| Compound | Symmetry | Functional | Formation energy [eV/atom] |
|---|---|---|---|
| monoclinic Mo2S3Se | #8 | PBE+D3(BJ) | -0.9 |